r2SCAN gives Ca3 O8 Ta2 in I41/a an average energy of the polar longitudinal-optic modes of 68 meV.
r2SCAN predicts that LaPtO3 in Pbcm (at 300 K) has an a-axis phonon thermal conductivity κ_ph of 3.6 W/(m·K), a κ_L,b of 3.9 W/(m·K) and a lattice thermal conductivity along [001] of 6.8 W/(m·K).